DFT results

Calculations on a (001) slab of ordered Ge0.5Si0.5O2 [P-421m, No. 113] (slab thickness = 11.2 Å) with DFT-LDA yield an electron affinity of 5.7 eV. Calculations on a (110) slab of zinc blende Si0.5Ge0.5 (d_slab = 11.9 Å, hydrogen termination) with DFT (PBEsol) yield an electron affinity of 3.5 eV.